Simulation summary

We ran GW (G0W0@HSE06) on MgHgBe2Te4 (space group P3m1) and found that its calculated Eg is 1.95 eV.

We ran r2SCAN+SOC on cubic SnGe5N8 (space group F-43m) (-0.8% equibiaxial strain in (001)) and found that its calculated Eg is 2.26 eV.

When monoclinic Cs2ThCl4IBr (space group Cm) is calculated with DFT (r2SCAN), the calculated Eg is 4.31 eV.

We ran hybrid DFT (HSE06) on monoclinic Ag2In2SeS3 (space group C2) (+1% equibiaxial strain in (001)) and found that its calculated Eg is 1.37 eV.

When hexagonal InFeO3 (space group P6_3/mmc) (P = 12 GPa) is calculated with HSE12s (remark: not the ground state; doubtful), the calculated Eg is 2.85 eV.

When YCd2SbO6 (space group R3) (on the lattice of YCd2BiO6) is calculated with hybrid DFT (HSE06), the calculated Eg is 3.23 eV.

When rhombohedral ScAgSSe (space group R-3m) is calculated with hybrid DFT (HSE06), the calculated Eg is 2.31 eV.

We ran hybrid DFT (HSE06) on rhombohedral CdTe (space group R3m) and found that its calculated Eg is 1.55 eV. When CdTe (phase not stated) is measured, the band gap is 1.5 eV (bulk crystal).

When orthorhombic LiZrNO (space group Pmmn) is calculated with hybrid DFT (HSE06), the calculated Eg is 2.87 eV.

We ran DFT (PBEsol) on orthorhombic LiMgTlO3 (space group Imm2) and found that its calculated Eg is 0.86 eV.

When rhombohedral NaCeSe2 (space group R-3m) is calculated with hybrid DFT (HSE06), the calculated Eg is 2.93 eV.

We ran SCAN+rVV10 on tetragonal CdZnSi2Sb4 (space group I-4) and found that its calculated Eg is 0.55 eV.

When orthorhombic NbW (space group Cmmm) is calculated with r2SCAN+D3(BJ), the calculated Eg is 0.00 eV.

When Ni2In-type MnCoGe is calculated with HISS, the calculated Eg is 0.00 eV.

When trigonal LaInCu2O4 (space group P-3m1) is calculated with hybrid DFT (HSE06), the calculated Eg is 1.63 eV.

When triclinic CuPbAsO4 (space group P-1) (+1.5% biaxial strain in (001), no Poisson relaxation) is calculated with DFT (r2SCAN), the calculated Eg is 2.18 eV.